First-principles data

Ag3P11 (space group Cm) / r2SCAN / elastic constant (C46) 0.6 GPa